DFT results

formula; symmetry; case; theory; mean outward shift of the defect site's first shell of neighbours [Å]; largest shift of a host atom [Å]
monoclinic Ti₃NbO₈; C2/m; neutral O monovacancy (V_O) (site 2 of 3), 36 atoms/cell; r2SCAN; 0.271; 0.335